Computed values

Compound & Case & Theory & Remark & Quadrupole coupling C_Q of ¹⁷O [MHz] \\
\hline
amorphous InGaZnO4 & O atom (bonded to 1 In, 1 Ga and 1 Zn; 3.15 Å from the defect) at an O vacancy holding one H (charge +1; as H on metal; the missing O was bonded to 2 In and 2 Zn; nearest metals Zn at 1.9 Å, In at 2.0 Å, In at 2.4 Å, Zn at 2.5 Å and Zn at 3.8 Å) & HSE06 on r²SCAN geometries & such values missed their lab check; a learned potential made the glass & 5.26 \\